Simulation summary

With r²SCAN, we obtain for AgSnN (P63mc) (on the lattice of NaSnN) a theoretical Eg of 0.00 eV.
With r²SCAN0, we obtain for NaLaSn2O6 (Fm-3m) (at 5 GPa) a theoretical Eg of 5.16 eV.